Within HSE06 ΔSCF on r2SCAN+rVV10 geometries, a C atom (in C3H7O; bonded to 3 H and C; C-C 1.51 Å) of reacted iPrOH (split into C3H7O (on Si) and H (on N)) on clean β-Si3N4(0001) slab (coverage 0.67 × 10¹⁴ cm⁻²) (remark: not checked against measurements; the surface is metastable, as it has a lower form; other products may be lower) is found to have a core-level C 1s binding-energy shift (relative to C bonded to 3 H and C in gaseous iPrOH, a mean over 2 such atoms) of -1.21 eV.
Within r2SCAN ΔSCF on r2SCAN+rVV10 geometries, a C atom (in C5HF6O2; bonded to 3 F and C; one of 2 alike) of reacted hexafluoroacetylacetone (enol) (split into C5HF6O2 (on Mo) and H (on O)) on Mo(110)-(2×1)-O (θ = 1/2, 3-fold hollow sites) (coverage 0.89 × 10¹⁴ cm⁻²) (remark: not checked against measurements; other products may be lower) is found to have a core-level C 1s binding-energy shift (relative to C bonded to 3 F and C in gaseous Hhfac, a mean over 2 such atoms, after adding the adsorbate-free surface's work function) of -2.64 eV, an initial-state part of the C 1s shift (relative to C bonded to 3 F and C in gaseous Hhfac, a mean over 2 such atoms, after adding the adsorbate-free surface's work function) of -0.13 eV and a final-state (screening) part of the C 1s shift (relative to C bonded to 3 F and C in gaseous Hhfac, a mean over 2 such atoms, after adding the adsorbate-free surface's work function) of -2.51 eV.
A C atom (bonded to 4 Si at 1.86 to 1.90 Å; 3.2 Å from the defect's centre; 6.8 Å into the 4H-SiC from the other interface) at Si on C's site (charge 0; 6.8 Å into the 4H-SiC from the interface) in a stack of SiO2 on 4H-SiC(11-20) was studied in r2SCAN ΔSCF on HSE06 geometries (remark: atoms' shifts narrowly missed their lab check; one small model of the interface), where its core-level C 1s binding-energy shift (relative to the mean line inside the 4H-SiC without the defect) equals -0.01 eV.
A C_B-C_N pair in c-BN (charge 0, atom: C with 1 C at 1.50 Å and 3 B at 1.58 Å, part of the defect) was studied in r2SCAN ΔSCF (remark: such values missed their lab check), where its core-level C 1s binding-energy shift (relative to C on N's site at charge -1) equals 2.08 eV, its initial-state part of the C 1s shift (relative to C on N's site at charge -1) equals 2.12 eV and its final-state (screening) part of the C 1s shift (relative to C on N's site at charge -1) equals -0.04 eV.
Within r2SCAN ΔSCF on r2SCAN+rVV10 geometries, a C atom (bonded to 3 H and Si; one of 3 alike) of intact adsorbed SiMe3(NMe2) on clean hexagonal La2O3(0001) (coverage 0.83 × 10¹⁴ cm⁻²) (remark: not checked against measurements; a little less sure, as it converged slowly) is found to have a core-level C 1s binding-energy shift (relative to C bonded to 3 H and Si in gaseous SiMe3(NMe2)) of -0.71 eV and a final-state (screening) part of the C 1s shift (relative to C bonded to 3 H and Si in gaseous SiMe3(NMe2)) of -1.19 eV.
A C atom (in C2H6Al; bonded to 2 H, C and Al) of the adsorbed product of the step O-AlEt2* → O-AlHEt* + CH2=CH2 (earlier: AlEt3 monomer binds at O-H and loses Et as C2H6) on α-cristobalite SiO2(101) slab with single (Q3) silanols at a coverage of 4.9 nm⁻² (coverage 0.61 × 10¹⁴ cm⁻²) was studied in r2SCAN ΔSCF on r2SCAN+rVV10 geometries (remark: not checked against measurements; the product may have lower forms), where its core-level C 1s binding-energy shift (relative to C bonded to 2 H, C and Al in gaseous AlEt3) equals -0.50 eV, its initial-state part of the C 1s shift (relative to C bonded to 2 H, C and Al in gaseous AlEt3) equals -0.05 eV and its final-state (screening) part of the C 1s shift (relative to C bonded to 2 H, C and Al in gaseous AlEt3) equals -0.45 eV.
Within PBEsol ΔSCF on r2SCAN+rVV10 geometries, a C atom (in C2H5; bonded to 3 H and C; one of 2 alike) of the adsorbed product of the step ZnEt* → Zn* + Et* (earlier: ZnEt2 dissociates at its bond to Et) on bare Ge(100), with buckled dimers (p(2×2)) (coverage 0.78 per nm²) (remark: not checked against measurements; the product may have lower forms) is found to have a core-level C 1s binding-energy shift (relative to C bonded to 3 H and C in gaseous ZnEt2) of -0.98 eV.
A C atom (bonded to 2 H and 2 C; one of 2 alike) of intact adsorbed butanal on (001)-oriented anatase TiO2 after surface hydroxylation (4.7 × 10¹⁴ terminal OH groups/cm²) (coverage 0.78 × 10¹⁴ cm⁻²) was studied in HSE06 ΔSCF on r2SCAN+rVV10 geometries (remark: not checked against measurements; the real surface's full reconstruction is left out; at best metastable, as a reacted form is lower; a bond of the surface opens), where its core-level C 1s binding-energy shift (relative to C bonded to 2 H and 2 C in gaseous butanal, a mean over 2 such atoms) equals -0.36 eV.